According to HISS, a (100) slab of CoPt2Ni (film thickness ca. 9 Å, Miller indices {110} in the underlying tetragonal lattice, Sn substitution at the outermost Pt positions) (remark: doubtful) has a work function Φ of 4.64 eV.
At the r2SCAN meta-GGA level, a (110) slab of PdCd (ca. 11 Å thick, outermost cadmium exchanged for silver) shows a work function Φ of 4.68 eV.